| Crystal | Symmetry | System | Method | Surface energy [J/m2] |
|---|---|---|---|---|
| Li2Ba4Si4O12Te | I-42m | (110) surface | DFT (r2SCAN) | 0.76 |